Computed values

RbPbI$_{2}$Br in Pmmm, No. 47, input symmetry: Pmmm, pressure: 1.5 GPa / GW (G0W0 from PBE) / calculated minimum vertical band gap: 3.067 eV
KAgBr2 in P-3m1, -0.75% biaxial strain in the (0001) plane / HSE06@PBE / calculated energy band gap: 3.58 eV
TiZrC2 in P4/mmm / DFT-PBE / B$_{0}$: 229 GPa
Ta$_{3}$W$_{2}$C$_{5}$ in C2/m, No. 12 / WC / heat of formation: -0.38 eV per atom
orthorhombic caesium lead bromide, -2.4% isotropic strain within the (001) plane / DFT-PBEsol / calculated minimum vertical band gap: 2.899 eV
VWN$_{2}$ in Imm2, No. 44, +1.6% [001] uniaxial strain / DFT-PBE / lattice parameter along the a axis: 2.820 Å / lattice parameter b: 5.508 Å / unit-cell edge length c: 4.958 Å / density: 11.33 g/cm³ / mean nearest-neighbor separation: 2.135 Å / minimum first-shell coordination distance d$_{min}$ of V: 2.139 Å
Sn6O in P-31m / GFN1-xTB (tight binding) (remark: doubtful: it relaxed to a cell whose proportions differ from the given one's by over 8%) / B$_{0}$: 185 GPa
Y2ScInN4 in Cmme / DFT-PBE / electron band mass: 0.31 m0
Ta$_{4}$Ru$_{2}$N$_{3}$ in C2/m, No. 12, using the Ta$_{4}$Nb$_{2}$N$_{3}$ cell parameters / DFT (LDA) / density of states within about 0.2 eV of the Fermi energy: 0.662 states/eV per atom
rock salt neodymium monosulfide, under uniaxial strain of +2.4% in the [001] direction, other dimensions fixed / DFT-PBEsol / calculated energy band gap: 0.00 eV; vs experiment: unstrained NdS (NaCl type, Fm-3m): band gap = 0 eV (a metal, no gap)
TaVP$_{2}$ in P4/mmm, No. 123 / DFT-PBEsol (remark: not the ground state) / volume: 14.9 A^3/atom
InGaSeTe in P$\bar{6}$m2, No. 187, under an applied pressure of 1 GPa / PBE+D3(BJ) (remark: without LO-TO splitting) / maximum zone-center phonon frequency (no LO-TO splitting): 283 cm⁻¹